- reaction Al(N(CH3)2)(CH3)* → Al(CH3)* + N(CH3)2* on W(110): harmonic transition-state theory on rev-vdW-DF2 (remark: this method missed its lab check on barriers) log10(kf/s⁻¹) at 200 °C 9.5, log10(kf/s⁻¹) at 300 °C 10.1, log10(kf/s⁻¹) at 400 °C 10.4, log10 of the reverse reaction rate per site in s⁻¹ at unit coverages and 300 °C 7.4
- the reaction Ti(N(CH3)2)3(Cp)* → Ti(N(CH3)2)3* + (Cp)* on Al-terminated Al3Ti(110): harmonic transition-state theory on optB88-vdW//rev-vdW-DF2 (remark: the same calculation in rev-vdW-DF2 missed its lab check on barriers; the barrier may be too low, as DFT didn't follow the whole path; DFT didn't follow the whole path) log10(kf/s⁻¹) at 200 °C 1.8, log10(kf/s⁻¹) at 300 °C 3.8, log10(kf/s⁻¹) at 400 °C 5.3, log10 of the reverse reaction rate per site in s⁻¹ at unit coverages and 300 °C -4.5, base-10 logarithm of the reactive sticking coefficient at 300 °C -6.4
- reaction Ru(CH3NC(CH3)NCH2)(Me-amd)* → Ru(Me-amd)* + CH3NC(CH3)NCH2* on Ru(0001), Me-amd: N,N'-dimethylacetamidinate: harmonic transition-state theory on r²SCAN+rVV10//rev-vdW-DF2 (remark: the same calculation in rev-vdW-DF2 missed its lab check on barriers) log10(kf/s⁻¹) at 200 °C 4.6, log10(kf/s⁻¹) at 300 °C 6.6, log10(kf/s⁻¹) at 400 °C 8.0, log10 of the reverse reaction rate per site in s⁻¹ at unit coverages and 300 °C 5.1
- the reaction cyclo[CH(O)CHCHCHCHCH]* → C6H6* + O* on Ir(211): harmonic transition-state theory on optB88-vdW//rev-vdW-DF2 (remark: the same calculation in rev-vdW-DF2 missed its lab check on barriers) log10(kf/s⁻¹) at 200 °C 3.2, log10(kf/s⁻¹) at 300 °C 4.9, log10(kf/s⁻¹) at 400 °C 6.1, log10 of the reverse reaction rate per site in s⁻¹ at unit coverages and 300 °C -5.3
- the reaction MoOCl4* → MoCl4* + O* on Si-terminated tetragonal MoSi2(112) precovered with 19.4 Mo per nm², 1.24 nm² cell: harmonic transition-state theory on rev-vdW-DF2 (remark: this method missed its lab check on clean surfaces' barriers; the surface itself rearranges; the layer rearranges into a lower form than its reference; an adsorbed state may be short-lived; it may split as it lands; the barrier may be far too high, as the path may not begin at the reactant's lowest pose; only an estimate, as no saddle converged; may be too fast, as any rise to the separated fragments isn't counted) log10(kf/s⁻¹) at 200 °C 8.8, log10(kf/s⁻¹) at 300 °C 9.5, log10(kf/s⁻¹) at 400 °C 10.0
- reaction NH* → H* + N* on Sc/Si-terminated ScSi(010) (axes c < a < b): harmonic transition-state theory on rev-vdW-DF2 (remark: this method missed its lab check on barriers; the program warned about an electronic state) log10(kf/s⁻¹) at 200 °C 1.0, log10(kf/s⁻¹) at 300 °C 3.2, log10(kf/s⁻¹) at 400 °C 4.7
- the reaction Ti(N(CH3)2)2Cl2* → Ti(N(CH3)2)Cl2* + N(CH3)2* on Si-terminated C54-TiSi2(111): harmonic transition-state theory on r²SCAN+rVV10//rev-vdW-DF2 (remark: the same calculation in rev-vdW-DF2 missed its lab check on barriers) log10(kf/s⁻¹) at 200 °C 10.1, log10(kf/s⁻¹) at 300 °C 10.7, log10(kf/s⁻¹) at 400 °C 11.1, log10 of the reverse reaction rate per site in s⁻¹ at unit coverages and 300 °C 9.2, base-10 logarithm of the reactive sticking coefficient at 300 °C 0.0
- reaction Co(PF₂)* → Co* + PF₂* on Al/Co-terminated CoAl(110): harmonic transition-state theory on rev-vdW-DF2 (remark: this method missed its lab check on barriers) log10(kf/s⁻¹) at 200 °C 11.2, log10(kf/s⁻¹) at 300 °C 11.4, log10(kf/s⁻¹) at 400 °C 11.6
- the reaction AlF* + H* → Al* + HF* on Mo(110): harmonic transition-state theory on RPBE//rev-vdW-DF2 log10(kf/s⁻¹) at 200 °C, per site at unit coverages -12.4, log10(kf/s⁻¹) at 300 °C, per site at unit coverages -7.7, log10(kf/s⁻¹) at 400 °C, per site at unit coverages -4.4, log10 of the reverse reaction rate per site in s⁻¹ at unit coverages and 300 °C 13.1
- reaction Ti(N(CH3)2)2Cl* + AlH(CH3)2Cl* → Ti(N(CH3)2)2(CH3)Cl* + AlH(CH3)Cl* on Al-terminated γ-TiAl(110): harmonic transition-state theory on rev-vdW-DF2 (remark: this method missed its lab check on barriers; a bond is so stretched that an adsorbate may be little more than its pieces; a lower path, on which other bonds change too, may exist; the barrier may be far too high, as the path may not begin at the reactant's lowest pose) log10(kf/s⁻¹) at 200 °C, per site at unit coverages -4.2, log10(kf/s⁻¹) at 300 °C, per site at unit coverages -1.3, log10(kf/s⁻¹) at 400 °C, per site at unit coverages 0.7
- WO₂F* → WO₂* + F* on the Si-terminated tetragonal WSi₂(112) surface: harmonic transition-state theory on r²SCAN+rVV10//rev-vdW-DF2 (remark: the same calculation in rev-vdW-DF2 missed its lab check on barriers) log10(kf/s⁻¹) at 200 °C 5.7, log10(kf/s⁻¹) at 300 °C 6.9, log10(kf/s⁻¹) at 400 °C 7.7
- the reaction NH3* + O* → NH2* + OH* on Al/Rh-terminated RhAl(110): harmonic transition-state theory on r²SCAN+rVV10//rev-vdW-DF2 (remark: the same calculation in rev-vdW-DF2 missed its lab check on barriers) log10(kf/s⁻¹) at 200 °C, per site at unit coverages 4.0, log10(kf/s⁻¹) at 300 °C, per site at unit coverages 5.4, log10(kf/s⁻¹) at 400 °C, per site at unit coverages 6.3, log10 of the reverse reaction rate per site in s⁻¹ at unit coverages and 300 °C 8.1